1. orthorhombic Au$_3$Rb$_2$Tl (space group Pmma, No. 51): r2SCAN + SOC (remark: The undoped crystal's own electrons and holes change the coefficient by 10 μV/K or more up to 10²⁰ per cm³ at 300 K, up to 10²⁰ at 600 K and up to 10²¹ at 900 K, and the second set's often at heavier doping and lower temperature too. Those values, of which some even have their sign reversed, hang on the overlap, and on giving electrons and holes the same relaxation time. r2SCAN can close a real gap. HSE06 gives these bands no gap) ratio of c-axis electrical conductivity to relaxation time at 300 K without doping 35 ×10¹⁸ per Ω m s, ratio of c-axis electrical conductivity to relaxation time at 600 K without doping 37 ×10¹⁸ per Ω m s, ratio of c-axis electrical conductivity to relaxation time at 900 K without doping 39 ×10¹⁸ per Ω m s
2. corundum-type In$_2$O$_3$ (space group R$\bar{3}$c, No. 167): r²SCAN mean linear expansion coefficient α at 100 K 2.0 ppm/°C, mean linear expansion coefficient α at 200 K 4.7 ppm/°C, mean linear expansion coefficient α at 300 K 6.2 ppm/°C, mean linear expansion coefficient α at 400 K 7.0 ppm/°C, mean linear expansion coefficient α at 500 K 7.4 ppm/°C, mean linear expansion coefficient α at 700 K 7.8 ppm/°C [expt.: In2O3 (Ia-3): linear thermal expansion coefficient 6.9 10⁻⁶/K (293 K)]